## RbNaLi2Se2 (P4mm, #99)
DFT-r2SCAN results
ρ: 3.138 g/cm^3
mean nearest-neighbour (NN) spacing: 2.785 angstrom
a: 4.334 angstrom
unit-cell edge length c: 7.896 angstrom
mean bond length between the Se site and its 4 nearest neighbours: 2.609 angstrom

## ScSbSe3 (P2_1/m, #11)
DFT-r2SCAN results
ρ: 4.727 g/cm^3
mean nearest-neighbour (NN) spacing: 2.682 angstrom
a: 6.685 angstrom
unit cell dimension b: 3.933 angstrom
unit-cell edge length c: 11.25 angstrom
β (conventional cell): 106.5 degrees

## La2O3 (R-3)
DFT-r2SCAN results
ρ: 5.730 g/cm^3
mean nearest-neighbour (NN) spacing: 2.385 angstrom
a: 6.272 angstrom
unit-cell edge length c: 16.63 angstrom
closest interatomic contact involving lanthanum: 2.370 angstrom
experiment: La2O3 (P-3m1): density 6.51 g/cm³ (approximate)

## stannite-type Cu2CdSnSe4
DFT-PBEsol results
ρ: 5.810 g/cm^3
mean nearest-neighbour (NN) spacing: 2.451 angstrom
a: 5.813 angstrom
unit-cell edge length c: 11.40 angstrom
mean bond length between the Se site and its 4 nearest neighbours: 2.506 angstrom
experiment: density 5.77 g/cm³ (tetragonal), a = 5.832 Å (tetragonal)

## BaWAs3 (C2/m)
DFT-r2SCAN results
ρ: 6.245 g/cm^3
mean nearest-neighbour (NN) spacing: 2.603 angstrom
a: 17.09 angstrom
unit cell dimension b: 4.594 angstrom
unit-cell edge length c: 7.477 angstrom
β (conventional cell): 98.38 degrees

## MoPd2Zn (I4/mmm)
DFT-PBEsol results
ρ: 10.86 g/cm^3
mean nearest-neighbour (NN) spacing: 2.700 angstrom
a: 3.818 angstrom
unit-cell edge length c: 7.849 angstrom
mean bond length between the Mo site and its 12 nearest neighbours: 2.725 angstrom

## Zn2C (P6_3/mmc, #194)
DFT-r2SCAN results
ρ: 5.666 g/cm^3
mean nearest-neighbour (NN) spacing: 2.123 angstrom
a: 3.372 angstrom
unit-cell edge length c: 8.498 angstrom
mean bond length between the Zn site and its 3 nearest neighbours: 2.123 angstrom

## Ga6P4AsSb (P3m1)
DFT-r2SCAN results
ρ: 4.649 g/cm^3
mean nearest-neighbour (NN) spacing: 2.400 angstrom
a: 3.947 angstrom
unit-cell edge length c: 19.56 angstrom
mean bond length between the Ga site and its 4 nearest neighbours: 2.429 angstrom

## Zr6CO2 (P-31m, #162)
DFT-r2SCAN results
ρ: 6.714 g/cm^3
mean nearest-neighbour (NN) spacing: 2.291 angstrom
a: 5.683 angstrom
unit-cell edge length c: 5.229 angstrom
mean bond length between the Zr site and its 3 nearest neighbours: 2.302 angstrom

## RbLi2F3 (Immm, #71)
DFT-PBEsol results
ρ: 3.560 g/cm^3
mean nearest-neighbour (NN) spacing: 2.067 angstrom
a: 3.840 angstrom
unit cell dimension b: 3.862 angstrom
unit-cell edge length c: 9.833 angstrom
mean bond length between the Li site and its 5 nearest neighbours: 1.984 angstrom

## Be2CuAlTe4 (I-42m, #121)
DFT-r2SCAN results
ρ: 5.138 g/cm^3
mean nearest-neighbour (NN) spacing: 2.506 angstrom
a: 5.839 angstrom
unit-cell edge length c: 11.73 angstrom
mean bond length between the Al site and its 4 nearest neighbours: 2.620 angstrom

## Cu2AlGaS4 (I-4, #82)
DFT-HSE06 results
ρ: 3.884 g/cm^3
mean nearest-neighbour (NN) spacing: 2.284 angstrom
a: 5.354 angstrom
unit-cell edge length c: 10.50 angstrom
mean bond length between the S site and its 4 nearest neighbours: 2.304 angstrom

## Ta2ZrWC3 (R3m, #160)
DFT-r2SCAN results
ρ: 12.75 g/cm^3
mean nearest-neighbour (NN) spacing: 2.186 angstrom
a: 3.157 angstrom
unit-cell edge length c: 30.47 angstrom
mean bond length between the Zr site and its 6 nearest neighbours: 2.314 angstrom

## SrLaPd4As4 (Cmmm)
DFT-PBEsol results
ρ: 8.229 g/cm^3
mean nearest-neighbour (NN) spacing: 2.676 angstrom
a: 6.113 angstrom
unit cell dimension b: 10.27 angstrom
unit-cell edge length c: 6.117 angstrom
average distance d_avg from Sr to the 16 nearest atoms: 3.337 angstrom

## Na2ZnSiS4 (I-4)
DFT-r2SCAN results
ρ: 2.523 g/cm^3
mean nearest-neighbour (NN) spacing: 2.323 angstrom
a: 6.283 angstrom
unit-cell edge length c: 8.926 angstrom
mean bond length between the S site and its 2 nearest neighbours: 2.232 angstrom

## CuAlI4 (I-4, #82)
DFT-HSE06 results
ρ: 4.107 g/cm^3
mean nearest-neighbour (NN) spacing: 2.571 angstrom
average distance d_avg from Al to the 4 nearest atoms: 2.556 angstrom